gallium substituting for hafnium near the interface of amorphous HfO2 on amorphous InGa3Zn2O8, within a-HfO2, 5.8 Å beyond interface 2, first shell of 7 O; TASK (remark: one site in one model; shallow levels aren't counted; includes a wider rearrangement of the stack); preferred charge state for a Fermi level at the valence band top of amorphous InGa3Zn2O8: 1 e; stable defect charge for the Fermi level at the bottom of the conduction band of amorphous InGa3Zn2O8: -1 e